Calculated properties

| formula | system | theory | remark | aluminum–chlorine bond length [Å] | shortest Al–O bond length to the surface [Å] | longest Al–O(surf) bond length [Å] | vertical distance above the highest heavy atom of the adsorbate-free surface [Å] |
|---|---|---|---|---|---|---|---|
| hydroxylated wurtzite ZnO(10-10), with 3.0 terminal OH, 3.0 bridging OH and 3.0 H2O per nm² | Al atom (in AlCl2; bonded to 2 Cl, and to 2 O of the surface) of the adsorbed product of the step O-H* + AlCl3 → O-AlCl2* + HCl, coverage 0.75 per nm² | r²SCAN+rVV10 | the product may have lower forms | 2.14 | 1.76 | 1.79 | 0.2 |